We ran r2SCAN on Ba5Sb2O2 (Cc, monoclinic) and found that its electronic permittivity by r2SCAN is 6.78.
When In4Sb3P (Pmm2) is calculated with HSE06, the calculated least direct gap is 0.27 eV.
When NaBiGeTe3 (P3m1) is calculated with r2SCAN+rVV10, the shear modulus is 22 GPa and the Young's modulus is 55 GPa.
When MnZr24W7N48 (Cm, monoclinic) is calculated with r2SCAN, the energy of formation is -1.4 eV per atom.
When B1 PbTe is calculated with HSE06, the calculated band gap is 1.2 eV. As measured, PbTe (Fm-3m) has a band gap of 0.29 eV (bulk).
We ran r2SCAN on NaRe2O6 (P4/mmm) and found that its volume is 12 Å³ per atom.
When Ba2S3 (I4_1md, tetragonal) is calculated with r2SCAN+rVV10, the density is 4.33 g/cm³, the energy above competing phases is 40 meV/atom and the cohesive energy is 4.68 eV/atom. Experimentally, it has a density of 4.13 g/cm³ (single crystal, X-ray density, X-ray diffraction).
When RhPd15B8 (Cm, monoclinic) is calculated with r2SCAN, the volume is 13 Å³ per atom.
We ran r2SCAN+U on Mg2Mn3O8 (P6_3mc, hexagonal) and found that its density is 4.28 g/cm³ and its energy above competing phases is 21 meV/atom.
We ran r2SCAN on Zr2NiAl8 (P4/mmm) and found that its density is 4.20 g/cm³, its energy above competing phases is 19 meV/atom, its cohesive energy is 4.58 eV/atom and its states at Fermi level is 0.38 per eV per atom.
When a (100)-oriented surface of Ta3MnRu4 (P4/mmm, tetragonal) is calculated with RPBE (remark: on the TaMnRu2 side of (100), O next to Ta, H to Mn, Ru and Ta), the energy of H2O's fragments side by side in RPBE is -1.78 eV.
We ran r2SCAN on a (111)-oriented surface of Ti3SnC4 (Pm-3m, cubic) and found that its surface energy is 1.4 J/m².
When Cs2SiS3 (C2/m, monoclinic) (gap: HSE06, wavelength: 589, thickness: 500) is calculated with an independent-particle absorption spectrum (r2SCAN, shifted to HSE06's gap), the calculated height of the onset of absorption above the band gap is 0.37 eV, the refractive index at 589 nm is 1.93 and the birefringence at 589 nm is 0.100.
When Ba4Au7(BF4)F28 (P1) is calculated with r2SCAN, the density is 5.85 g/cm³, the energy above competing phases is 8 meV/atom and the cohesive energy is 3.78 eV/atom.
We ran r2SCAN on Na2Cu3Ge4O12 (P-1) and found that its bulk modulus is 64 GPa.
We ran r2SCAN on MnSi35C36 (P3m1, trigonal) and found that its density is 3.27 g/cm³, its energy above competing phases is 40 meV/atom, its cohesive energy is 6.38 eV/atom and its states at Fermi level is 0.04 per eV per atom.
We ran r2SCAN on Ho2NiSi3 (P6/mmm) (remark: 4f levels left out) and found that its calculated band gap is 0.0 eV.
We ran r2SCAN on TlLuS2 (R-3m, rhombohedral) and found that its electronic permittivity by r2SCAN is 6.72.
When a (111)-oriented surface of Er3Zn7Ga4 (C2/m, monoclinic) is calculated with r2SCAN, the surface energy is 1.3 J/m².
When Ba8Zn7Pd(CO3)8F16 (P-6, hexagonal) is calculated with r2SCAN, the energy of formation is -2.5 eV per atom.
We ran r2SCAN+rVV10 on PaIr3 (Pm-3m, cubic) and found that its elongation of the equilibrium shape is 1, its flatness of the equilibrium shape is 1, its share of the equilibrium shape on its main form of face is 46 %, its mean surface energy of the equilibrium shape is 2.893 J/m², its formation energy of a 5 nm particle is -0.507 eV per atom and its sphericity of the equilibrium shape is 0.96.
When Sr16FeCr7Sb8O48 (I4/m, tetragonal) is calculated with r2SCAN+U, the volume is 12 Å³ per atom.
When Cr3BO6 (Pnma, orthorhombic) is calculated with r2SCAN, the shear modulus is 123 GPa and the Young's modulus is 310 GPa.
We ran r2SCAN on a (210)-oriented surface of Ag2MoO4 (Fd-3m, cubic) and found that its surface energy is 0.5 J/m².
When Y7Ag3 (P6_3mc, hexagonal) is calculated with r2SCAN, the net moment is 0.2 μB per atom.
We ran r2SCAN on La2MgO4 (Cmce, orthorhombic) and found that its electronic permittivity by r2SCAN is 4.43.
We ran r2SCAN on Tl2HgSiTe4 (I-42m, tetragonal) and found that its net moment is 0.0 μB per atom.
We ran r2SCAN on A15 V3Sb and found that its bulk modulus is 188 GPa.
We ran r2SCAN on Rh2Si (Pnma, orthorhombic) and found that its density is 9.86 g/cm³, its energy above competing phases is -33 meV/atom, its cohesive energy is 5.93 eV/atom and its states at Fermi level is 0.75 per eV per atom. Measurements on it find a density of 9.9 g/cm³ (α-Co2Si type).
We ran RPBE on a (20-1)-oriented surface of Fe6BP (C2, monoclinic) (remark: on (20−1), next to B and Fe) and found that its barrier to splitting adsorbed N2 in RPBE is 1.91 eV, its barrier to splitting gaseous N2 in RPBE is 1.62 eV, its energy of N2's fragments side by side in RPBE is -0.06 eV and its transition-state energy for splitting N2 in RPBE is 1.623 eV.
We ran r2SCAN on Y3MnNi8 (R3m, rhombohedral) and found that its mean energy of a set of vacancies is 0.95 eV.
We ran r2SCAN on GdYPt (Pnma, orthorhombic) and found that its energy of formation is -1.0 eV per atom.